DFT results

Within PBE, AlBN2 (space group No. 160) (+0.5% biaxial strain in the (0001) plane) is found to have a V/N of 8.4 Å³/atom. RuCo3Si4 (space group No. 146) (+4.5% biaxial strain in the (10-10) plane) was studied in PBE, where its computed band gap Eg equals 0.00 eV. Within r²SCAN, CoNi4Pd5 (space group No. 187) (on the lattice of CoNi4Cu5) is found to have an electronic density of states near the Fermi level (within about 0.2 eV) of 1.085 states/eV per atom, a spin polarization near the Fermi level of -70.95 % and a largest local magnetic moment (spin contribution) of 1.968 Bohr magnetons. Within PBE, ordered Hf0.75Zr0.25O2 (space group No. 38) (-2.4% uniaxial strain along [010], other dimensions held) (remark: doubtful) is found to have a directionally averaged hole effective mass (harmonic mean) of 1.143 m0. LiScCoH5 (space group No. 129) (+1.5% biaxial strain in the (001) plane) was studied in PBE, where its strain along the (001) plane normal equals -0.619 %. TiCr4C5 (space group No. 166) was studied in MS2, where its net magnetization equals 0.69 Bohr magnetons per atom. Within PBEsol, CsBiMo2O8 (space group No. 164) is found to have a V/N of 21.8 Å³/atom. NaCrSe2 (space group No. 12) was studied in r²SCAN (remark: not the ground state), where its directionally averaged hole effective mass (harmonic mean) equals 0.464 m0 and its largest local magnetic moment (spin contribution) equals 3.075 Bohr magnetons. As measured, NaCrSe2 (R-3m) has an ordered moment of 2.3 μB (for Cr, neutron diffraction). SrV2C2 (space group P4mm) (spins alternating (110) planes) was studied in PBE, where its V/N equals 16.9 Å³/atom. Fe3C2 (space group I4/mmm) (+1.5% biaxial strain in the (001) plane) was studied in MACE-MPA-0 (machine-learned potential), where its strain energy per atom equals 4.107 meV atom⁻¹ and its average in-plane normal stress (+ tensile, − compressive) equals 4.668 GPa. Ta5W2C7 (space group R-3m) (+1.5% biaxial strain in the (0001) plane) was studied in PET-OMat-S (machine-learned potential), where its V/N equals 11.2 Å³/atom. Nb3W3Co6Ag (space group No. 8) was studied in PET-OMat-S (machine-learned potential), where its wavenumber of the lowest-lying optical phonon at the Brillouin zone centre (negative if imaginary) equals 68.59 1/cm.